First-principles data

Crystal & Symmetry & Functional & Maximum distance from W to its first-shell neighbors [Å] \\
\hline
TaW3 & Immm & DFT-r2SCAN & 2.799 \\